Computed values

compound; symmetry; system; theory; remark; result
α-Ga2O3; R-3c; S replacing O (S_O); DD-RSH-CAM; "an unsure finite-size correction; the host's gap may be too wide"; "(+4/+6) level relative to the valence band maximum 2.33 eV; (+4/+6) level's depth below the conduction band minimum 3.56 eV"
bare θ-TaN(0001), ending in Ta; -; ordered monolayer of the thiol C4H10S (R-SH → RS* + ½ H2, R = butyl); BEEF-vdW on rev-vdW-DF2 geometries; this kind of calculation missed its lab check; molecular areal density of lowest energy per molecule (candidates 3.84, 4.48 and 5.38) 3.84 molecules/nm²
reaction Cu(Me-amd)* → Cu(CH3NC(CH3)NCH2)* + H* on Al-terminated θ-CuAl2(001) precovered with 21.9 Cu per nm²; -; 1.46 nm² cell, Me-amd: N,N'-dimethylacetamidinate; rev-vdW-DF2; "this method missed its lab check on clean surfaces' barriers; the layer has a lower arrangement that the search missed; the surface itself rearranges; counts from the reactant's rearranged layer; the top may be too high, as its layer is in a higher form than the reactant's; the layer is metastable; the clean surface was searched harder than the layer; the clean surface's value is doubtful"; transition-state energy relative to that on the clean surface, both referenced to the gas phase 0.62 eV
the reaction Ir(CH2CHCHCH2)(Cp)* + O* → Ir(CH2CHCHCH2)* + cyclo[CH(O)CHCHCHCH]* on Ir(100); -; -; harmonic transition-state theory on RPBE//rev-vdW-DF2; "the path may rise further; only an estimate, as no saddle converged"; "log10 of the forward rate constant in site⁻¹ s⁻¹ at 200 °C and unit coverages 8.6; log10 of the forward rate constant in site⁻¹ s⁻¹ at 300 °C and unit coverages 9.2; log10 of the forward rate constant in site⁻¹ s⁻¹ at 400 °C and unit coverages 9.7; log10 of the reverse rate constant in s⁻¹ at 300 °C, per site at unit coverages -12.8"
monoclinic ZrO2; P21/c; F on O's site next to Ga on Zr's site, charge -1, spin 1/2, on the O site with 3 Zr at a mean 2.09 Å, about C1 symmetry, nucleus: F with 2 Zr at 2.09 to 2.21 Å, part of the defect, 2.43 Å from the atom with the most spin; HSE06; this charge is never the stable one; "net unpaired spin inside the atomic Voronoi polyhedron 0.046 electrons; net s-electron spin within the atom's projector augmented-wave sphere 0.004 electrons; spin-up minus spin-down p occupation in the atom's PAW sphere 0.013 electrons"
surface-fluorinated monoclinic ZrO2(-111) (F coverage: 18.0 atoms/nm²); -; "reaction Zr* + 4 F* + PEt3(g) → Zr vacancy + ZrF4(PEt3)(g) at a top Zr atom (originally bonded to 6 F; already out on the surface, 6.4 Å from its lattice site), rebuilt surface, 1.33 nm² simulation cell"; HSE06-D3(BJ)//r2SCAN+rVV10; "not checked against measurements; the surface has many rebuilt forms, and lower ones may exist; the surface is metastable, as it has a lower form"; ΔE_rxn per atom removed (overall reaction) 1.48 eV
missing O atom with N added, near the boundary of amorphous ZrO2 on amorphous Al2O3; -; at a depth of 0.1 Å in amorphous Al2O3 from interface 1; HSE06; "one site in one model; a nearby site is lower; a lower state of another sort isn't counted; not checked against measurements"; binding energy with respect to atomic N (positive = exothermic binding), q = 0 → 0 6.43 eV
first-order saddle point on the gas-phase protolysis pathway from Hf(OH)I3 + H2O to Hf(OH)2I2 + HI; -; on the singlet surface; ωB97X-D3(BJ); -; "magnitude of the imaginary wavenumber 533 cm⁻¹; net Hirshfeld charge on the first reactant moiety 0.04 e"
SiO2(101) (α-cristobalite, 4.9 single silanols/nm²); -; "band of the Si-O stretch of OH bonded to Ru and Si (one mode per cell) at the reacting site after the step O-Ru(EtCp)* + N2H4 → O-Ru(NHNH2)* + EtCpH (earlier: Ru(EtCp)(dmpd) binds at O-H and loses dmpd as Hdmpd; dmpd = 2,4-dimethylpentadienyl), A_cell = 1.6 nm²"; PBEsol; "such values missed their lab check in r2SCAN+rVV10; the product may have lower forms"; wave number (harmonic) 839 cm⁻¹
Ge(111):H with one H on every top-layer Ge atom, after uptake of 0.8 HCl per nm²; -; removal of one surface atom as GeCl(g), A = 1.25 nm² per surface cell; HSE06//r2SCAN+rVV10; "not checked against measurements; a rebuilt layer, which a real surface needn't reach; an upper bound"; removal energy at the easiest site found, with any ligands taken from the surface 5.00 eV
Li-for-W substitution in amorphous W50Si20N30; -; average over sites; RPBE on r2SCAN geometries; "not checked against measurements; a learned potential made the glass"; formation energy of the substitutional atom, bulk Li and W references -0.19 eV
amorphous Al2O3 between TaN(001) electrodes with 4.8 more O per nm²; -; "Ta atom (bonded to 1 O at 2.02 Å and 5 N at 2.14 to 2.34 Å; bonded to the added O; 4.3 Å into the electrode from the electrode's other outer plane) at interstitial O (3.3 Å into the electrode from the electrode's outer plane) in a stack"; r2SCAN; "one small model of the interface; the stack has a lower, rebuilt form; includes a wider rearrangement of the stack"; ground-state net Bader charge on the tantalum atom 1.78 e
adsorbed CH3C(CH2)OH → adsorbed CH3C(CH)OH + adsorbed H on η2-CuAl(001) with Al/Cu termination, lattice axes labelled so that b < c < a; -; -; harmonic transition-state theory on RPBE//rev-vdW-DF2; -; "decadic logarithm of the forward rate coefficient in s⁻¹ at 200 °C 0.6; decadic logarithm of the forward rate coefficient in s⁻¹ at 300 °C 2.9; decadic logarithm of the forward rate coefficient in s⁻¹ at 400 °C 4.6; log10 of the reverse rate constant in s⁻¹ at 300 °C, per site at unit coverages 5.4; log10 γ at 300 °C, γ = reaction probability per gas-surface collision -8.8"
SiH3N(CH3)2 adsorbed on the Si-terminated (111) face of C54-type TiSi2 after preadsorption of 5.9 I atoms per nm²; -; lateral cell area: 1.36 nm²; RPBE//rev-vdW-DF2; "the same calculation in rev-vdW-DF2 missed its lab check on clean surfaces; an adsorbed state may be short-lived; the layer has a lower arrangement that the search missed"; adsorbate binding energy (negative = attractive) 0.43 eV
amorphous Ga-Zn-O with Ga:Zn = 1:1; -; "O atom (of a hydroxyl; neighbours Zn at 2.01 Å (which has 3 O), Ga at 2.03 Å (4 O), Zn at 2.07 Å (4 O); H at 1.015 Å; 1.01 Å from the defect) at interstitial H (charge -1; as a hydroxyl; nearest metals Zn at 2.4 Å, Zn at 2.5 Å, Ga at 2.6 Å, Zn at 2.7 Å and Ga at 2.9 Å)"; HSE06 ΔSCF on r2SCAN geometries; "a learned potential made the glass; metals trap two of the electrons; without the cell's charged background, about 0.2 eV higher per unit of positive charge"; O 1s core-level binding energy shift relative to the O average in the defect-free film 0.51 eV
initially bare GaAs(110), after adsorbing 2.2 HCl per nm²; -; 1.35 nm² cell; r2SCAN+rVV10; -; "average Bader charge, before surface modification, on surface As atoms that receive 1 added H -0.63 e; mean net atomic charge (Bader) after modification, surface As with 1 added H neighbors -0.30 e; average backbond length to Ga before the modification for surface As bound to 1 of the added H (intact backbonds only) 2.435 Å; mean bond distance from surface As carrying 1 added H to its back-bonded Ga neighbors, intact bonds, after modification 2.457 Å"